According to r2SCAN+rVV10, titanium-site scandium in Ca₄TiN₄ (P1̄, no. 2) (substituted fraction x = 1/4) has a substitutional energy of 2.57 eV.